Simulation summary

Task: estimate the DFT-r2SCAN result for bulk InAs (F-43m) in which 1.56% of the indium sites are occupied by thallium (impurity density 2.8×10²⁰ cm⁻³) (uncharged dopants in a regular array, lattice held at its r2SCAN+rVV10 size and shape before doping, -43m symmetry at the dopant) (remark: not checked against measurements).
Answer: interatomic distance from Tl averaged over its first nearest neighbors (1NN) 2.681 Å, displacement of the Tl atom from its ideal lattice site 0.00 Å and ⟨dNN⟩ of the replaced atom in the pure host 2.634 Å

Q: What does optB88-vdW//rev-vdW-DF2 give for the reaction Al(EtCp)I2* → Al(EtCp)I* + I* on Al-terminated Ni2Al3(10-11) (remark: this method puts whole depositions too far uphill; an adsorbate's ring lies on the surface, and has nearly left its metal)?
A: The ΔEr (each adsorbed species calculated separately) is -0.22 eV.

Task: estimate the PBEsol on r²SCAN geometries result for a substitutional gold impurity at the phosphorus site (Au_P) in Mo1 P1 in P-6m2 (element-rich limits at μi = μi(pure element) or where a vacancy formation energy reaches zero, other compounds neglected) (remark: not checked against measurements).
Answer: solution energy of Au under Mo-rich conditions, relative to bulk Au 2.05 eV and solution energy of Au under P-rich conditions, relative to bulk Au 3.57 eV

Q: What does RPBE at r²SCAN's lattice give for a nitrogen–silicon defect pair (N_O–Si_Y) in cubic Y2O3 (charge -2, C1 symmetry, local vibrational mode: the 2nd highest of 3, mainly a stretch of O-Si) (remark: its lab check passed, but had no case like this)?
A: The harmonic frequency ω is 687 cm^-1.